crystal, symmetry, case, theory, remark, result
bixbyite vanadium trioxide, -, "substitutional Co on the vanadium site (site 1 of 2), 1 of 16 replaced", r²SCAN, -, lattice constant a 9.357 Å; mean distance from the doped site to its 6 nearest neighbours 2.073 Å; change in volume per atom 0.021 %
CrSr₂N₃, P1̄, "(001)-oriented surface, slab thickness = 18.1 Å", HISS, -, electron affinity 1.65 eV
Ta₂Si (ditantalum silicide), I4/mcm, -, r2SCAN+rVV10+SOC, -, density of states within about 0.4 eV of the Fermi level 0.489 states/eV per atom
Ba₂F₂BrI, P4mm, "substitutional S on the Br site, 1 of 4 replaced", LDA, -, calculated widest gap near the Fermi level 3.501 eV; calculated gap between filled and empty levels 0.249 eV
Mn₂LaSiN, Cmcm, "(100)-oriented surface, slab thickness = 7.6 Å", r²SCAN, not the ground state; doubtful: it includes the strain energy of another functional's geometry, surface energy 1.62 J/m2
MgCd4Se5, I-4, "(100) surface, 4.8 Å film", HSE06, -, calculated band gap 2.42 eV
Cu₄PtRh, P4/mmm, -, SCAN+rVV10, -, calculated band gap 0.00 eV
ordered CdS₀.₈Se₀.₂, I4̄, -, r2SCAN+rVV10, -, formation energy -0.81 eV/atom
CuAuBa₂As₂, P6̄m2, -, PBEsol, -, bulk modulus 59 GPa
NiMo₂W₃, Amm2, "(010)-oriented surface, slab thickness = 6.4 Å", PBEsol, -, surface energy 3.33 J/m2
CaAuSb, P63mc, "(11-20) surface, 9.3 Å film", HSE06, -, ionization energy 3.77 eV
Fe₅Si₃, P6₃/mcm, "substitutional Au on the Si site, 1 of 12 replaced", PBEsol, -, substitution energy 3.38 eV
NbHf₂TiO₈, Cmmm, -, PBEsol, -, net magnetic moment 0.07 μB/atom
GaNaTe₂, C2/m, -, PBEsol, -, density of states within about 0.4 eV of the Fermi level 0.371 states/eV per atom
PbCa, P4/mmm, "(110)-oriented surface, slab thickness = 15.1 Å", PET-OMAD-S (machine-learned potential), -, surface energy 0.44 J/m2
SnGa₃Cu₄La₂, C222, "substitutional Zn on the Ga site (5-fold site), 1 of 9 replaced", r²SCAN, -, density of states within about 0.4 eV of the Fermi level 0.501 states/eV per atom
AlIn₃NP₃, Cm, "neutral missing P atom (site 6 of 6), relative to the pure elements, supercell of 48 atoms", HSE06, doubtful: it includes the strain energy of another functional's geometry, formation energy 2.10 eV
Ir₅Ru₇, P3m1, -, AM05, -, formation energy -0.03 eV/atom
Zn₅Co₂La, -, "film with its surfaces parallel to the (010) planes, film thickness ~7 Å, plane indexed on the ordered lattice, Ag replacing the outermost Zn atoms", HSEsol, -, calculated band gap 0.00 eV
OsRuTe₄, P2/m, -, HSE06, -, calculated widest gap near the Fermi level 1.174 eV; calculated gap between filled and empty levels 1.174 eV
In3Al2NP4, Cm, -, MACE-MPA-0+D3(BJ) (machine-learned potential), -, elastic Debye temperature 331.8 K
Co₂GdB₂C, I4/mmm, -, PET-OMat-S (machine-learned potential), -, formation energy -0.45 eV/atom
Ag₂RbCl₃, -, "film with its surfaces parallel to the (010) planes, film thickness ~8 Å, plane indexed on the ordered lattice, Au replacing the outermost Ag atoms", PBEsol, -, electron affinity 4.27 eV
Ti₂SbTe₂, R3̄m, "isolated sheet, 1 ML", HSE06+D3(BJ), -, work function 4.69 eV